First-principles data

ωB97M-V//ωB97X-D3(BJ) predicts that the fragmentation of gaseous BF(OH)2 into BF(OH) and OH⁻ upon electron capture (remark: not checked against measurements) has a thermochemical threshold energy at 0 K of 4.68 eV.
ωB97M-V/SMD//B3LYP-D4 gives the second transition state in the aqueous cleavage of the Sn-O bond of Sn(OH)3-OSn(OH)3 (a cluster model of SnO2) by HF (4 further explicit waters, etchant at 1 mol/L, a path on which the metal first binds the new group; at this point: Sn-O breaks) a Sn-O Wiberg bond order (bond to the leaving group) of 0.05, an intrinsic atomic orbital charge on the central Sn of 2.00 e and an intrinsic atomic orbital charge on the leaving O of -0.93 e.
r²SCAN+rVV10 predicts that the reaction O-HfCl3* + tBuOH → O-HfCl2(OtBu)* + HCl (co-reactant's ligand exchange; following O-H* + HfCl4 → O-HfCl3* + HCl; the grafted Hf is bonded to one O and one OH of the surface) on SiO2(101) surface (α-cristobalite) bearing 4.9 OH/nm² as single silanols (1.63 nm² surface cell) (remark: this method missed its lab check on barriers) has an activation barrier (from the adsorbed state) of 0.80 eV, a transition-state energy (relative to the separated reactants) of -0.36 eV, a reverse barrier (from the adsorbed products) of 0.05 eV and an overall barrier (largest rise from any state to a later one, desorption included) of 1.22 eV.
DFT-LDA gives CaTiO3 adopting a defect-pyrochlore lattice (fully relaxed) (remark: not checked against measurements; the defect-pyrochlore cell's phonons weren't tested) an energy relative to the perovskite phase of 1947.1 meV per formula unit.
HSE06 on r²SCAN geometries gives Cr on Ga's site at the threading edge (a-type) dislocation in Ga1 N1 (space group #186) (Burgers vector 1/3⟨11-20⟩, line along [0001], glide plane (1-100), core structure: 5/7 ring, one defect per 10.4 Å of line) (remark: not checked against measurements) a most stable charge state (at the core, Fermi level 51% of the way up the gap) of 0.00 e, a most stable charge state (in the bulk, Fermi level 51% of the way up the gap) of 1 e, a transition level above the bulk valence band (0/-1, at the core) of 2.43 eV, a transition level above the bulk valence band (+1/0, in the bulk) of 2.01 eV and a transition level above the bulk valence band (0/-1, in the bulk) of 3.01 eV.
optB88-vdW//rev-vdW-DF2 gives AlHI2* -> AlI2* + H* on γ-TiAl(110) with Al termination (remark: this method puts whole depositions too far uphill) a reaction energy (each species adsorbed separately) of -0.43 eV.
r²SCAN with semicore states gives the 48 In atoms in amorphous In-Ga-Zn oxide (In:Ga:Zn = 4:1:1) (defect-free, quenched sample 1) (remark: such values missed their lab check, which had only other elements; a learned potential made the glass) a mean size of the quadrupole coupling C_Q of ¹¹⁵In (over all) of 212 MHz, a mean size of the quadrupole coupling C_Q of ¹¹⁵In (over the 3 bonded to 4 O) of 215 MHz, a mean size of the quadrupole coupling C_Q of ¹¹⁵In (over the 24 bonded to 5 O) of 219 MHz and a mean size of the quadrupole coupling C_Q of ¹¹⁵In (over the 21 bonded to 6 O) of 203 MHz.
a mean-field microkinetic model on rev-vdW-DF2 (worse than guessing on published processes) gives thermal ALD of Rh on Rh(111) from [RhCl(CO)2]2, then O3, then H2 (doses: 10 Pa for 2 s then 100 Pa for 10 s then 100 Pa for 10 s, with 5 s purges) (remark: this model missed its lab check; the model has no sink for the precursor's carbon, so any that stays limits growth; by-products leave only because the model's crowding weakens their binding; unlimited, CVD-like growth from an endless supply of gas) a net Rh growth per cycle (300 °C) of 11 atoms/nm² and a net Rh growth per cycle (400 °C) of 280 atoms/nm².
harmonic transition-state theory on rev-vdW-DF2 predicts that the reaction ring-C6* → chain-C6* on Ni-terminated δ-Ni2Si(100) (axes b < a < c) (chain-C6: a chain of bare carbon atoms, ring-C6: a ring of bare carbon atoms) (remark: this method missed its lab check on barriers) has a log10 of the forward rate constant in s⁻¹ (200 °C) of 10.0, a log10 of the forward rate constant in s⁻¹ (300 °C) of 10.5, a log10 of the forward rate constant in s⁻¹ (400 °C) of 11.0 and a log10 of the backward rate constant in s⁻¹ (300 °C) of -4.3.
r²SCAN predicts that an O atom (neighbours Zn at 1.95 Å (which has 4 O), Zn at 1.95 Å (3 O), Zn at 2.07 Å (4 O), In at 2.09 Å (5 O); 2.42 Å from the defect) at interstitial H (charge 0; as H on metal; nearest metals Zn at 1.7 Å, Zn at 1.8 Å, In at 2.8 Å, Zn at 2.9 Å and Zn at 3.3 Å) in a-InZnO (In:Zn = 1:2) (remark: a learned potential made the glass; the structure isn't a minimum in HSE06; this form is never the stable one in HSE06) has a net s spin on the atom (in its PAW sphere) of 0.003 electrons and a net p spin on the atom (in its PAW sphere) of 0.085 electrons.
r²SCAN predicts that the vacancy–silicon complex (Va_O–Si_Al) in α-Al2O3 (space group #167) (charge-state-specific ground-state geometry) (remark: not checked against measurements) has a lowest principal value of the elastic dipole (positive if it expands the crystal) (charge -1, Fermi level at the valence band top) of 2.3 eV, a middle principal value of the elastic dipole (positive if it expands the crystal) (charge -1, Fermi level at the valence band top) of 6.4 eV and a highest principal value of the elastic dipole (positive if it expands the crystal) (charge -1, Fermi level at the valence band top) of 26.6 eV.
RPBE//r²SCAN+rVV10 gives the reaction Al* + F* + SiH4(g) → AlH* + SiH3F(g) at a top Al atom (originally bonded to 5 F) on amorphous-phase AlF3 (1.39 nm² surface cell) (remark: not checked against measurements; one site of one small amorphous model) a reaction energy of the ligand's uptake of 0.57 eV.
GGA-PBEsol predicts that iridium cluster containing 3 atoms, supported on molybdenum(110) (lowest-energy structure found, unreacted with the surface) (remark: the same calculation in r2SCAN+rVV10 missed its lab check) has a binding energy per atom against isolated adatoms (positive if bound) of 0.17 eV, an energy to detach one atom as an isolated adatom of 0.38 eV, an energy per atom relative to the bulk metal of 0.07 eV and a binding energy per atom against free atoms (positive if bound) of 8.30 eV.
harmonic transition-state theory on optB88-vdW//rev-vdW-DF2 gives CHNH2(a) → CNH2(a) + H(a) on the (110) face of CsCl-prototype RuSi terminated by both Ru and Si (remark: the same calculation in rev-vdW-DF2 missed its lab check on barriers) a log10 of the forward rate constant in s⁻¹ (200 °C) of 6.8, a log10 of the forward rate constant in s⁻¹ (300 °C) of 7.6, a log10 of the forward rate constant in s⁻¹ (400 °C) of 8.3 and a log10 of the backward rate constant in s⁻¹ (300 °C, per site at unit coverages) of 8.9.
transition-state theory on rev-vdW-DF2//r²SCAN+rVV10 predicts that the reaction Et2S2 → C2H5S* + C2H5S* (Et2S2 = diethyl disulfide) on clean ruthenium (0001) surface (1.01 nm² slab cell, gas phase at 10 Pa) (remark: this method missed its lab check on sticking probabilities; an upper limit; no saddle was found) has a log10 of the reaction probability per collision (250 °C) of 0.0.
rev-vdW-DF2 on r²SCAN+rVV10 geometries gives one He atom in amorphous phase of Nb2O5 (bottleneck geometry for a single cell: centre to nearest atom of the empty glass 1.99 Å, ring composition 6 Nb and 6 O, shortest guest–glass separation He···O 2.20 Å) (remark: not checked against measurements; a learned potential made the glass) a barrier to permeation (highest point of the easiest path through the glass, relative to the free gas) of 0.62 eV and a barrier to diffusion (highest point of the easiest path through the glass, relative to the lowest site) of 0.61 eV.